monoclinic Ga2O3, In atom occupying a Ga lattice site neighboring an O vacancy defect, charge +1, spin 1/2, on the Ga site with 4 O at a mean 1.84 Å and the O site with 3 Ga at a mean 1.91 Å, about Cs symmetry, nucleus: Ga with 4 O at 1.82 to 1.92 Å, 5.6 Å from the atom with the most spin | PBEsol on HSE06 geometries (remark: this charge is never the stable one; the isotropic part lacks core polarization) | ⁶⁹Ga isotropic hyperfine coupling: 46.0 MHz | dipolar hyperfine coupling T(⁶⁹Ga) (A∥ = A_iso + 2T): 0.90 MHz
IrCl3* dissociation to IrCl2* + Cl* on CH3/Ir(111) with 7.8 CH3 species/nm², in-plane cell area 1.03 nm² | rev-vdW-DF2 | transition-state Ir–Cl bond length for the bond being broken: 2.81 Å | magnitude of the imaginary frequency at the transition state in the rigid-slab approximation: 77 cm^-1 | q_Bader(ads) at the TS: -0.62 e | ZPE(TS) − ZPE(reactant state): -0.03 eV
HF adsorbate on gamma-TiAl(110) (Al termination) precovered with F at 21.2 nm⁻², in-plane cell area 1.37 nm² | rev-vdW-DF2 (remark: the surface itself rearranges; an adsorbed state may be short-lived; the layer has a lower arrangement that the search missed; may include a further rebuilding of the surface; the layer is metastable) | q_ads (Bader): -0.03 e | Δφ on adsorption: -0.25 eV | maximum harmonic vibrational wavenumber of the adsorbate: 3439 cm^-1
amorphous In-Ga-Zn-O (In:Ga:Zn = 1:4:1), Ga atom (neighbours O at 1.85, 1.88 and 1.90 Å; H at 2.07 Å; nearest metal Ga at 2.92 Å; 1.83 Å from the defect) with the most spin in its sphere at an O vacancy holding one H (charge 0; as H on metal; the missing O was bonded to 2 Ga and 1 Zn; nearest metals Ga at 1.8 Å, Ga at 1.9 Å, Zn at 2.1 Å, Zn at 3.5 Å and In at 3.7 Å) | HSE06 on r2SCAN geometries (remark: a learned potential made the glass; it may ionize in a larger cell; this form is never the stable one in HSE06) | atomic s spin population ρ_s in the PAW sphere: 0.145 electrons | on-site p spin magnetisation within the PAW radius: 0.104 electrons | l = 2 spin population in the atom's PAW augmentation sphere: 0.005 electrons
Ge, S substitutional neighboring the O interstitial, Cs-symmetric defect with net charge +1, using measured cell parameters | r2SCAN (remark: the cell may be too small) | mean bond length d_O–Ge from the defect O to its 2 nearest Ge atoms (64-atom host supercell, 1×1×1 k-mesh): 1.771 Å | mean bond length d_S–Ge from the defect S to its 2 nearest Ge atoms (64-atom host supercell, 1×1×1 k-mesh): 2.389 Å | total spin moment m_spin: 1 Bohr magnetons
Si-N bond breaking in silicon nitride (modeled by the cluster SiH(OH)2-NHSiH3) by an aqueous etchant of HF plus H3PO4, explicit solvation by 3 extra waters, 1 molar etchant in preassociated form, associative channel | PBE0-D3(BJ)/SMD//B3LYP-D4 (remark: this method missed its lab check; the change with temperature is unreliable; ωB97M-V's Si-N barriers are far below those from measured etch rates) | log10 k (Eyring, per bond, k in s⁻¹, 80 °C, 1 M preassociated etchant): 5.4 | log10 k (Eyring, per bond, k in s⁻¹, 160 °C, 1 M preassociated etchant): 4.8
gaseous AlCpCl2, name: dichloro(cyclopentadienyl)aluminium | G0W0@ωB97X-D3(BJ)//ωB97X-D3(BJ) (remark: not checked against measurements) | BE of occupied level 2 (levels counted from the highest, degeneracies grouped): 10.1 eV | BE of occupied level 3 (levels counted from the highest, degeneracies grouped): 11.1 eV | BE of occupied level 4 (levels counted from the highest, degeneracies grouped): 11.4 eV | BE of occupied level 5 (levels counted from the highest, degeneracies grouped): 11.7 eV | BE of occupied level 6 (levels counted from the highest, degeneracies grouped): 12.0 eV | BE of occupied level 7 (levels counted from the highest, degeneracies grouped): 12.8 eV
interstitial O near the interface of amorphous Al2O3 on amorphous SiO2, 5.5 Å into the amorphous SiO2 from interface 1, bonded to 2 Si at charge +1, bonded to 2 Si at charge -2 | HISS (remark: one site in one model; a metastable level in HSE06; includes a wider rearrangement of the stack; the defect moves or rebonds away from this site; not converged with the cell's size; its depth differs with its charge; the same calculation in HSE06 missed its lab check) | (0/-1) charge transition level above the a-Al2O3 VBM: 3.27 eV | (-1/-2) charge transition level above the a-Al2O3 VBM: 1.35 eV
the reaction SiH2Cl2* → SiHCl2* + H* on Si-terminated TaSi2(10-12) precovered with 17.7 Ta per nm², 1.53 nm² cell | r2SCAN+rVV10//rev-vdW-DF2 (remark: the same calculation in rev-vdW-DF2 missed its lab check on clean surfaces' barriers; the layer has a lower arrangement that the search missed; the barrier may be far too high, as the path may not begin at the reactant's lowest pose; the saddle is mainly another motion than the bond's breaking; the clean surface's value is doubtful; further bonds break past the saddle; it binds differently on the clean surface) | change in transition-state energy from the clean surface, with both energies relative to the gas: -0.27 eV
the gas-phase dissociative electron attachment e⁻ + BH(iPr)2 → BH(iPr) + iPr⁻ | ωB97M-V//ωB97X-D3(BJ) (remark: not checked against measurements) | 0 K thermochemical threshold energy: 4.48 eV
amorphous In-Ga-Zn-O (In:Ga:Zn = 10:1:1), In atom (with a share of the trapped electrons; neighbours O at 2.20, 2.29, 2.30, 2.37 and 2.38 Å; nearest metal Ga at 2.80 Å; 2.0 Å from the defect) at an O vacancy with one H 3.3 Å away (charge -1; as H on metal; the missing O was bonded to 2 Ga and 1 Zn; the metals nearest to the vacant site are Ga at 1.6 Å, In at 2.0 Å, Ga at 2.2 Å, Zn at 3.3 Å and In at 3.7 Å) | r2SCAN (remark: not checked against measurements; a learned potential made the glass; it may ionize in a larger cell; metals trap two of the electrons, and in HSE06 such forms are almost never as stable as charge +1; includes a lasting rearrangement of the glass; without the cell's charged background, about 0.2 eV higher per unit of positive charge; with the core hole its sign may differ) | initial-state chemical shift of the In 1s binding energy from its mean in the defect-free film: 0.41 eV | initial-state In 1s core-level binding energy shift relative to the same atom in the defect-free structure: 0.26 eV
wurtzite ZnO (P63mc), Cu on Zn's site next to interstitial H, net spin 1 μB at charge +1 and 0 μB at charge 0 | r2SCAN (remark: this method missed its lab check) | donor level (0/+) above E_v: 0.79 eV | donor level (0/+) below E_c: 0.47 eV
bilayer of H-MoSTe (S-Mo-Te from the bottom) sliding from AbA BaB to AbA CbC stacking, site letters run upward through the stack, cations lowercase and anions uppercase | HSE06-D3(BJ) on r2SCAN+rVV10 geometries (remark: not checked against measurements; rough, as the gap is nearly or fully closed) | shift in the vacuum electrostatic potential step, Δ(V_above − V_below): -60.4 mV | switchable 2D polarization (half the absolute change in out-of-plane dipole moment per unit area): 0.267 pC/m
alpha-Al2O3, C atom occupying an Al lattice site neighboring an Al vacancy defect, charge +2, spin 2, about C1 symmetry, nucleus: O with 4 Al at 1.87 to 2.00 Å, 9.22 Å from the atom with the most spin | PBEsol on HSE06 geometries (remark: the ground state is unsure) | a_iso(¹⁷O): -4.67 MHz | axial component of the ¹⁷O hyperfine tensor, (A∥ − A_iso)/2: -6.34 MHz | e²qQ/h for ¹⁷O: 3.01 MHz | atomic spin population (Voronoi partitioning): 0.160 electrons
unfunctionalized RuAl(110), ordered monolayer of the alcohol C18H38O (R-OH → RO* + ½ H2, R = octadecyl), 2-molecule cell, 5.32 molecules/nm² | BEEF-vdW on rev-vdW-DF2 geometries (remark: not checked against measurements; r2SCAN+rVV10's magnetism here may be an artefact) | average reaction energy per adsorbate (uncoated surface and gas as reference, negative = favourable): -1.70 eV | substrate workfunction (WF) before SAM deposition: 4.91 eV
CH2C(CH)CH2* → CH2C(C)CH2* + H* on η2-CuAl(001) (Al/Cu-terminated, axis convention b < c < a) | rev-vdW-DF2 | transition-state C–H bond length for the bond being broken: 2.03 Å | magnitude of the imaginary frequency at the transition state in the rigid-slab approximation: 604 cm^-1 | q_Bader(ads) at the TS: -2.22 e | ZPE(TS) − ZPE(reactant state): -0.15 eV
bare anatase TiO2(101), Si atom (in F3Si; bonded to 3 F, and to O of the surface) of reacted SiF4 (split into F3Si (on O and Ti) and F (on Ti)), coverage 0.86 per nm² | r2SCAN on r2SCAN+rVV10 geometries (remark: other products may be lower) | ground-state QTAIM charge of Si: 3.25 e | net Bader charge of the core-ionized silicon atom, core-hole charge included: 3.57 e | screening electrons gained by the adsorbate with the core hole (Bader count, which overstates charge transfer): 0.31
the reaction RuH2(PF3)4* → RuH(PF3)4* + H* on Ru(0001) precovered with 7.5 O per nm², 1.59 nm² cell | RPBE//rev-vdW-DF2 (remark: an adsorbed state may be short-lived; it may split as it lands; the reactant is unbound in this method, so this means little) | transition-state energy relative to the adsorbed reactant: 0.57 eV
low-cristobalite SiO2(101) (single-silanol coverage: 4.9 nm⁻²), band of the bend of OH bonded to Si (mixed with the Si-O stretch of OH bonded to Si; 2 modes per cell) at the reacting site before the step O-SiMe3* + MgCp2 → O-Mg(C5H5)* + Si(C5H5)Me3 (earlier: SiMe3(NMe2) binds at O-H and loses NMe2 as HNMe2), in-plane cell area of 1.6 nm² | PBEsol (remark: not checked against measurements; rough, from few k-points) | in-plane IR intensity per cell (x + y): 160 km/mol
regular Si-O bond near the interface of monoclinic HfO2(001) on amorphous SiO2, 0.6 Å into the amorphous SiO2 from interface 1, total charge 0, reaction: Si-O + NH3 → Si-NH2 + H-O | r2SCAN+rVV10 (remark: one path at one site in one model; the bonds that change differ from those named; more than one step, with one saddle converged; not checked against measurements) | forward activation energy: 1.56 eV | reverse barrier: 1.23 eV
thermal ALD of Ni2Al3 on Al-terminated Ni2Al3(10-11) from Ni(PF3)4, then Al(CH3)3, then H2, doses: 10 Pa for 2 s then 100 Pa for 10 s then 100 Pa for 10 s, with 5 s purges | a mean-field microkinetic model on RPBE//rev-vdW-DF2 (worse than guessing on published processes) (remark: this model missed its lab check; saturation is unsure, as dense layers rebuild the surface; no growth of Ni2Al3, with solid C favoured; that may be false, as this functional puts deposition too far uphill; the co-reactant alone keeps depositing its own metal) | net growth per cycle of aluminum at a deposition temperature of 300 °C: 0.017 atoms/nm² | net growth per cycle of nickel at a deposition temperature of 300 °C: 0.00 atoms/nm²
thermal ALD of NiAl on Al-terminated NiAl(100) from Ni(EtCp)2, then Al(CH3)3, then H2, doses: 10 Pa for 2 s then 100 Pa for 10 s then 100 Pa for 10 s, with 5 s purges | a mean-field microkinetic model on RPBE//rev-vdW-DF2 (worse than guessing on published processes) (remark: this model missed its lab check; the model has no sink for the precursor's carbon, so any that stays limits growth; no growth of NiAl, with solid C favoured; that may be false, as this functional puts deposition too far uphill) | net growth per cycle of aluminum at a deposition temperature of 200 °C: 0.00 atoms/nm² | net growth per cycle of nickel at a deposition temperature of 200 °C: 0.00 atoms/nm²
reaction Cu(hfac)(vtms)(g) + 7 (CH3)2NNH2(g) → Cu(s) + vtms(g) + 7 CH3NCH2(g) + 3 HCN(g) + 2 CO(g) + 13/2 H2(g) + 2 N2(g) + 6 HF(g), hfac: hexafluoroacetylacetonate, vtms: vinyltrimethylsilane, SiC5H12 | r2SCAN+rVV10//rev-vdW-DF2 (remark: this method missed its lab check, putting depositions too far uphill) | ΔE_elec of reaction: 8.49 eV | free energy change of the reaction at 200 °C, 1 bar of each gas: -8.22 eV | free energy change of the reaction at 300 °C, 1 bar of each gas: -11.14 eV | free energy change of the reaction at 400 °C, 1 bar of each gas: -14.08 eV
monoclinic ZrO2 (P21/c), Rh atom occupying a Zr lattice site, charge +1, spin 1, about C1 symmetry, nucleus: Zr with 7 O at 2.03 to 2.32 Å, 3.45 Å from the atom with the most spin | DD-PBE0 on HSE06 geometries (remark: not checked against measurements) | C_Q(⁹¹Zr): -20.3 MHz
bare Rh(111), ordered monolayer of the thiol C2H6S (R-SH → RS* + ½ H2, R = ethyl) | optB88-vdW on rev-vdW-DF2 geometries (remark: this kind of calculation missed its lab check) | surface density that minimises the energy per adsorbed molecule (4.02, 4.6 and 5.36 compared): 4.02 molecules/nm²
rhombohedral LaAlO3 (R-3c), Co atom occupying an Al lattice site, net spin moment: 2 μB for charge 0, 3 μB for charge -1, metastable defect configuration for charge 0 | r2SCAN (remark: a lower electronic state was found) | generalized coordinate change ΔQ, charge states 0/-1: 1.59 amu^½ Å | largest single-atom relaxation between charge states 0 and -1: 0.12 Å
beta-Si3N4 (P63/m), vanadium (V, which isn't a vacancy) on Si's site, charge -1, spin 1, about Cs symmetry, nucleus: N with 2 Si at 1.69 Å and 1 V at 1.94 Å, 1.94 Å from the atom with the most spin | HSE06 (remark: the sign means little, as η is near 1) | ¹⁴N NQCC: -1.41 MHz | η: 0.95
amorphous InGaZnO4 of low density (5.24 g/cm³), hydroxyl's O at interstitial H (charge +1) | LAK with a full core hole on r2SCAN geometries (remark: such values missed their lab check; a learned potential made the glass; some sites aren't minima in HSE06; some sites include a lasting rearrangement of the glass) | change in onset energy of an atom's O K-edge absorption on introducing the defect, highest of 36 sites: 2.81 eV | 1σ spread in the O K-edge onset shift across 36 sites: 0.31 eV | shift in the O K-edge absorption threshold from that of the same atom with no defect, average of the 5 sites with bonds to 1 gallium and 1 zinc atoms: 1.73 eV | shift of the O K-edge absorption onset relative to the same atom without the defect, mean over the 4 sites bonded to 2 In: 1.88 eV | shift in the O K-edge absorption threshold from that of the same atom with no defect, average of the 6 sites with bonds to 2 indium and 1 zinc atoms: 2.18 eV | shift in the O K-edge absorption threshold from that of the same atom with no defect, average of the 5 sites with bonds to 1 indium and 1 gallium atoms: 2.07 eV
rutile GeO2 (P42/mnm), Hg atom occupying a Ge lattice site, μ_tot(q = +2) = 0 μB, μ_tot(q = +1) = 1 μB | HSE06 (remark: such barriers missed their lab check, and real ones can be far lower) | Marcus barrier for conduction-band electron capture by the +2 charge state: 2.48 eV | classical barrier for hole capture at charge state +1 (configuration-coordinate diagram): 0.19 eV | non-radiative hole-capture barrier by Marcus theory, starting from charge state +1: 0.19 eV
clean Si(111)-(2×2) adatom surface, band of the Si-Ge stretch of GeH3 bonded to Si (mixed with the motion of the slab's own bonds; 2 modes per cell) at the reacting site after the step Ge2H6(g) → GeH3* + GeH3* (at an adatom and the nearest rest atom (bare Si and bare Si)), in-plane cell area of 1.5 nm² | r2SCAN+rVV10 (remark: the product may have lower forms) | average length of the bonds undergoing the stretching vibration: 2.383 Å | interatomic force constant along the bond axis, from the Cartesian Hessian: 8.3 eV/Å²
amorphous In-Ga-Zn oxide (In:Ga:Zn = 2:3:1), O atom (bonded to 2 In and 1 Ga; 3.66 Å from the defect) at an O vacancy (charge 0; the missing O was bonded to 2 In and 2 Ga; nearest metals In at 1.9 Å, Ga at 1.9 Å, Ga at 2.4 Å, In at 2.4 Å and In at 3.6 Å) | r2SCAN (remark: not checked against measurements; a learned potential made the glass; with the core hole its sign may differ) | initial-state chemical shift of the O 1s binding energy from its mean in the defect-free film: -0.18 eV | initial-state O 1s core-level binding energy shift relative to the same atom in the defect-free structure: -0.17 eV
hexagonal La2O3, O self-interstitial neighboring an O self-interstitial, charge -2, at a 6-fold site of O, C1 symmetry, local vibrational mode: the 6th highest of 6, mostly of atoms other than the defect's O and O | r2SCAN (remark: may lie within the host's longitudinal optical band) | share of the mode's kinetic energy (on an O 2.65 Å from the defect's O, the 4th highest in share of 4 such): 0.02